Crystal, Functional, Remark, Thermochemical threshold energy at 0 K [eV]
the gas-phase dissociative electron attachment e⁻ + MoCl3(OEt) → MoCl3⁻ + OEt, PBE0-D3(BJ)//ωB97X-D3(BJ), not checked against measurements; a structure keeps a stray imaginary mode, 0.79